{"formula": "Ta(HF)N* on the N-terminated ε-TaN(101̄1) surface", "xc": "optB88-vdW//rev-vdW-DF2", "remark": "the same calculation in rev-vdW-DF2 missed its lab check; some starts fell apart, so it may be short-lived", "formation energy taking Ta(s), HF(g), NH₃(g) and H₂(g) as the reference states [eV]": -0.32}
{"formula": "F_i defect in amorphous Ga-Zn oxide, cation ratio Ga:Zn = 1:5", "case": "fluoride site in the -1 state, F–cation distances 1.89 Å (Ga) and 2.01 Å (Zn), E_F at the CB edge, ref. ½F₂", "xc": "r2SCAN meta-GGA", "remark": "a learned potential made the glass; not checked against measurements; one site in one model", "E_f (q = -1) [eV]": -3.50}
{"formula": "CC(C)NH2 adsorbed on Co(0001)", "xc": "optB88-vdW//rev-vdW-DF2", "remark": "the same calculation in rev-vdW-DF2 missed its lab check", "formation energy relative to CH₄(g), NH₃(g) and H₂(g) [eV]": 4.33}
{"formula": "oxygen vacancy (V_O) close to the interface between amorphous ZrO₂ and amorphous Al₂O₃", "case": "3-coordinated site (all Al) in a-Al₂O₃, 5.2 Å away from interface 2, E_F at the top of the a-ZrO₂ valence band, μ set by molecular O₂", "xc": "r2SCAN meta-GGA", "remark": "one site in one model; a lower structure may be missing; not checked against measurements", "E_f (q = +2) [eV]": 0.30}
{"formula": "O-site F dopant in amorphous InGaZnO (In/Ga/Zn = 3/1/1)", "case": "oxygen position formerly bound to zinc (2.07 Å) and indium (2.12, 2.16, 2.22 Å), electron chemical potential at the CBM, atomic references ½F₂ and ½O₂", "xc": "HSE06 hybrid DFT", "remark": "a learned potential made the glass; not checked against measurements; one site in one model", "E_f (q = +1) [eV]": -0.89}
{"formula": "CH₂OH adsorbed on F-precovered Mo(110) with 10.7 F atoms per nm²", "case": "1.12 nm² of surface per periodic cell", "xc": "RPBE//rev-vdW-DF2", "remark": "the same calculation in rev-vdW-DF2 missed its lab check on clean surfaces; the layer rearranges into a higher form than its reference, and a lower one may exist; the layer has a lower arrangement that the search missed", "formation energy relative to CH₄(g), H₂O(g) and H₂(g) [eV]": 1.60, "change in adsorption energy relative to the clean surface (positive = weaker binding) [eV]": 0.27}
{"formula": "Ni(tmeda)Cl adsorbed on Ni(111)", "case": "tmeda: tetramethylethylenediamine", "xc": "rev-vdW-DF2", "remark": "this method missed its lab check; some starts fell apart, so it may be short-lived", "formation energy relative to Ni(s), CH₄(g), NH₃(g), HCl(g) and H₂(g) [eV]": 3.16}
{"formula": "CHCCCHCHC(ads) on NiSi(111) with Ni/Si termination", "xc": "rev-vdW-DF2", "remark": "this method missed its lab check", "formation energy (reference species: CH₄(g), H₂(g)) [eV]": 7.78}